DFT results

Cu16Zn8TiSi7Te16S16 (space group P2, #3) was studied in r2SCAN with spin-orbit coupling, where its VBM spin splitting (r2SCAN) equals 41 meV, its r²SCAN linear spin-splitting constant α_VBM equals 0.29 eV Å, its proportion of Rashba-type spin texture at the VB edge calculated with r²SCAN equals 4 %, its r2SCAN share of the spin texture along one axis near the VBM equals 100 % and its r²SCAN-calculated overall uniaxial share of spin polarisation at the valence band edge equals 97 %.

Within r2SCAN with spin-orbit coupling, BaCu2SnS4 (space group P3121, #152) is found to have a VBM spin splitting (r2SCAN) of 33 meV, a r²SCAN linear spin-splitting constant α_VBM of 0.33 eV Å, a proportion of Rashba-type spin texture at the VB edge calculated with r²SCAN of 0.00 %, a r2SCAN share of the spin texture along one axis near the VBM of 100 % and a r²SCAN-calculated overall uniaxial share of spin polarisation at the valence band edge of 100 %.

Rb3Bi2(PO4)3 (space group C2/c, #15) was studied in r2SCAN with spin-orbit coupling, where its VBM spin splitting (r2SCAN) equals 0.000 meV, its r²SCAN linear spin-splitting constant α_VBM equals 0.00 eV Å, its proportion of Rashba-type spin texture at the VB edge calculated with r²SCAN equals 0.00 %, its r2SCAN spin splitting at the conduction band minimum equals 0.000 meV and its coefficient of the k-linear term in the conduction-band-edge spin splitting calculated with r2SCAN equals 0.00 eV Å.

Within r2SCAN with spin-orbit coupling, BIBO (BiB3O6) is found to have a VBM spin splitting (r2SCAN) of 49 meV, a r²SCAN linear spin-splitting constant α_VBM of 0.37 eV Å, a proportion of Rashba-type spin texture at the VB edge calculated with r²SCAN of 26 %, a r2SCAN share of the spin texture along one axis near the VBM of 100 % and a r²SCAN-calculated overall uniaxial share of spin polarisation at the valence band edge of 100 %.

Within r2SCAN with spin-orbit coupling, HfCl2 (space group P63/mmc, #194) is found to have a VBM spin splitting (r2SCAN) of 0.000 meV, a r²SCAN linear spin-splitting constant α_VBM of 0.00 eV Å, a proportion of Rashba-type spin texture at the VB edge calculated with r²SCAN of 0.00 %, a r2SCAN spin splitting at the conduction band minimum of 0.000 meV and a coefficient of the k-linear term in the conduction-band-edge spin splitting calculated with r2SCAN of 0.00 eV Å.

Within r2SCAN with spin-orbit coupling, ZnBeSnSiN4 (space group Pc) is found to have a VBM spin splitting (r2SCAN) of 0.000 meV, a r²SCAN linear spin-splitting constant α_VBM of 0.04 eV Å, a proportion of Rashba-type spin texture at the VB edge calculated with r²SCAN of 0.00 %, a r2SCAN spin splitting at the conduction band minimum of 0.000 meV and a coefficient of the k-linear term in the conduction-band-edge spin splitting calculated with r2SCAN of 0.01 eV Å.

Within r2SCAN with spin-orbit coupling, AgAu3Sc4O8 (space group P63/mmc, #194) is found to have a VBM spin splitting (r2SCAN) of 0.000 meV, a r²SCAN linear spin-splitting constant α_VBM of 0.00 eV Å, a proportion of Rashba-type spin texture at the VB edge calculated with r²SCAN of 0.00 %, a r2SCAN spin splitting at the conduction band minimum of 0.000 meV and a coefficient of the k-linear term in the conduction-band-edge spin splitting calculated with r2SCAN of 0.00 eV Å.

Within r2SCAN with spin-orbit coupling, Mg11RuW12O48 (space group P2, #3) is found to have a VBM spin splitting (r2SCAN) of 0.000 meV, a r²SCAN linear spin-splitting constant α_VBM of 0.05 eV Å, a proportion of Rashba-type spin texture at the VB edge calculated with r²SCAN of 15 %, a r2SCAN share of the spin texture along one axis near the VBM of 54 % and a r²SCAN-calculated overall uniaxial share of spin polarisation at the valence band edge of 54 %.

Within r2SCAN with spin-orbit coupling, NbPtAl (space group F-43m, #216) is found to have a VBM spin splitting (r2SCAN) of 5 meV, a r²SCAN linear spin-splitting constant α_VBM of 0.48 eV Å, a proportion of Rashba-type spin texture at the VB edge calculated with r²SCAN of 0.00 %, a r2SCAN spin splitting at the conduction band minimum of 7 meV and a coefficient of the k-linear term in the conduction-band-edge spin splitting calculated with r2SCAN of 0.66 eV Å.

Mg13ZnGe14Sb27P (space group P1) was studied in r2SCAN with spin-orbit coupling, where its VBM spin splitting (r2SCAN) equals 7 meV, its r²SCAN linear spin-splitting constant α_VBM equals 0.36 eV Å, its proportion of Rashba-type spin texture at the VB edge calculated with r²SCAN equals 4 %, its r2SCAN share of the spin texture along one axis near the VBM equals 59 % and its r²SCAN-calculated overall uniaxial share of spin polarisation at the valence band edge equals 54 %.

Within r2SCAN with spin-orbit coupling, ordered Hg0.6Zn0.4BeTe2 (space group C222, #21) is found to have a VBM spin splitting (r2SCAN) of 0.000 meV, a r²SCAN linear spin-splitting constant α_VBM of 0.06 eV Å, a proportion of Rashba-type spin texture at the VB edge calculated with r²SCAN of 0.00 %, a r2SCAN share of the spin texture along one axis near the VBM of 70 % and a r²SCAN-calculated overall uniaxial share of spin polarisation at the valence band edge of 51 %.

Cs2PtTe2S (space group P-1, #2) was studied in r2SCAN with spin-orbit coupling, where its VBM spin splitting (r2SCAN) equals 0.000 meV, its r²SCAN linear spin-splitting constant α_VBM equals 0.00 eV Å, its proportion of Rashba-type spin texture at the VB edge calculated with r²SCAN equals 0.00 %, its r2SCAN spin splitting at the conduction band minimum equals 0.000 meV and its coefficient of the k-linear term in the conduction-band-edge spin splitting calculated with r2SCAN equals 0.00 eV Å.